Computed values

Compound, Symmetry, experiment, Theory, Result
Hf2Zr2C3, C2/m, -, DFT-r2SCAN, unscreened Drude plasma energy 3.83 eV; smallest principal value of unscreened ħω_p 2.57 eV; ħω of the lowest plasmon 16.59 eV; solar absorptance of an opaque sample 53 %; visible light transmission (VLT) through a 10 nm film 33 %; hyperbolic bandwidth 0.00 eV
Cu5ZnSi (copper zinc silicide), "Cmcm, no. 63", -, DFT-r2SCAN, absorption cross section per unit volume of a small sphere in water from 400 to 700 nm 17 μm²/μm³; absorption cross section per unit volume of a small sphere in water from 700 to 1350 nm 4.2 μm²/μm³
Mg2Ir12Si7, P-6, -, DFT-r2SCAN, Fermi-level DOS including spin-orbit effects 0.27 per eV per atom; spin-orbit-corrected cohesive energy E_coh 5.98 eV atom⁻¹
Pd3Au2Zn2, C2/m, -, DFT-r2SCAN, interband part of Im ε(ω) at a photon energy of 3 eV 9.6; interband part of Im ε(ω) at a photon energy of 5 eV 5.9
SmCo3B2 (samarium cobalt boride), "P6/mmm, no. 191", -, DFT-r2SCAN, size of the B NMR quadrupolar coupling C_Q 0.146 MHz; maximum boron nuclear quadrupole resonance (NQR) frequency 0.073 MHz
intermetallic SrCa3Pd4, "P4/mmm, no. 123", -, DFT-r2SCAN, shear modulus G 21.1 GPa; elastic modulus (E) 56.4 GPa; lateral contraction ratio ν 0.34; ρ_calc 5.84 g/cc; modulus of hydrostatic compression 57.0 GPa; universal anisotropy factor A_U 0.09
intermetallic AgZn2Ga8, "C2/m, no. 12", -, DFT-r2SCAN, EFG tensor eigenvalue V_zz for Ag 1.66 ×10²¹ V/m²; EFG asymmetry parameter η at the Ag site 0.60; EFG tensor eigenvalue V_zz for Zn 4.35 ×10²¹ V/m²; EFG asymmetry parameter η at the Zn site 0.73; size of the Zn NMR quadrupolar coupling C_Q 12.8 MHz; maximum zinc nuclear quadrupole resonance (NQR) frequency 3.55 MHz
intermetallic Ti3Ag2, "I4/mmm, no. 139", -, DFT-r2SCAN, bulk modulus K 118 GPa
intermetallic Sr2ZnGa, "P21/m, no. 11", -, DFT-r2SCAN, single-crystal elastic constant C11 44.0 GPa; single-crystal elastic constant C12 14.2 GPa; single-crystal elastic constant C13 22.0 GPa; single-crystal elastic constant C22 70.2 GPa; single-crystal elastic constant C23 22.8 GPa; single-crystal elastic constant C33 39.0 GPa
cesium neptunate, "I4/mmm, no. 139", -, r2SCAN+U, d_NN(Np–O) 1.90 Å; d_NN(Cs–O) 3.13 Å
CrNiSi (chromium nickel silicide), "P-62m, no. 189", -, DFT-r2SCAN, Cr 3d orbital occupancy per atom 5.1; occupied Cr 3d band centre relative to E_F -2.19 eV; Ni 3d orbital occupancy per atom 8.9; occupied Ni 3d band centre relative to E_F -2.61 eV; Si 3p orbital occupancy per atom 3.1; occupied Si 3p band centre relative to E_F -4.15 eV
TiS2, P63mc, TiS2 (P-3m1): bulk modulus = 45.9 GPa, r2SCAN+rVV10, bulk modulus K 41 GPa
intermetallic CaPd4In6, "I-42m, no. 121", -, DFT-r2SCAN, d_NN(Pd–In) 2.64 Å; d_NN(Ca–Pd) 3.28 Å
intermetallic Pd5In2Ga, "Pbam, no. 55", -, DFT-r2SCAN, real part ε_1 of the complex permittivity for 633 nm light -8.1; imaginary permittivity ε″ at 633 nm 14
nickel titanate, "P1, no. 1", -, r2SCAN+U, single-crystal elastic constant C24 0.2 GPa; single-crystal elastic constant C25 -1.6 GPa; single-crystal elastic constant C26 -2.6 GPa; single-crystal elastic constant C34 0.7 GPa; single-crystal elastic constant C35 4.0 GPa; single-crystal elastic constant C36 -4.6 GPa
PaOSCl, "R3m, no. 160", -, r2SCAN+rVV10, VB1–VB2 splitting 0.00 eV
intermetallic BaPt2ZnSn, "I-4m2, no. 119", -, DFT-r2SCAN, lightness (L*) 76; CIELAB a* 5; b* coordinate in CIELAB colour space 4; metric chroma C*_ab 6
Cs3LaNp2Se6 (cesium lanthanum neptunium selenide), "C2/m, no. 12", -, r2SCAN+rVV10, J_s 0.22 T
Pt2TiS6 (platinum titanium sulfide), "C2/m, no. 12", -, r2SCAN+rVV10, EFG tensor eigenvalue V_zz for Ti -1.26 ×10²¹ V/m²; EFG asymmetry parameter η at the Ti site 0.33; size of the Ti NMR quadrupolar coupling C_Q 7.52 MHz; maximum titanium nuclear quadrupole resonance (NQR) frequency 1.59 MHz
CsKSiOS2, "P-1, no. 2", -, r2SCAN+rVV10, electron effective mass along a direction 21° from [01−1] 0.36 mₑ; electron effective mass along a direction 13° from [10−1] 0.51 mₑ; electron effective mass along a direction 6° from [111] 0.59 mₑ
UAs, R-3m, -, DFT-r2SCAN, DOS(E_F) 0.57 per eV per atom
LaInBr4 (lanthanum indium bromide), "R-3m, no. 166", -, r2SCAN+rVV10 shifted to the HSE06 gap, lowest photon energy with direct absorption coefficient α_dir ≥ 1 μm⁻¹ 3.66 eV; calculated onset energy in excess of the band gap E_g 0.06 eV; lowest photon energy with direct absorption coefficient α_dir ≥ 10 μm⁻¹ 4.11 eV; 589 nm absorption coefficient due to k-conserving transitions 0.00 per μm; limiting efficiency of a 0.5-micrometre-thick solar cell based on the direct absorption spectrum 0.7 %
lithium chromium oxide, "Fd-3m, no. 227", -, DFT-HSE06, calculated band-gap energy 4.96 eV
intermetallic SrGa2Al2, "I4/mmm, no. 139", -, DFT-r2SCAN, cell volume per atom 20.9 Å³ per atom